| crystal | symmetry | system | functional | remark | isotropic part of the nitrogen-14 hyperfine tensor [MHz] | dipolar hyperfine coupling T of ¹⁴N (A∥ = A_iso + 2T) [MHz] |
|---|---|---|---|---|---|---|
| wurtzite AlN | P63mc | B on Al's site next to Ge on Al's site, charge 0, spin 1/2, about C1 symmetry, nucleus: N with 3 Al at 1.85 to 1.89 Å and 1 Ge at 2.03 Å, 2.03 Å from the atom with the most spin | r2SCAN on HSE06 geometries | this charge is never the stable one; in a test radical the isotropic part was over 25% off the all-electron value | 85.5 | 7.94 |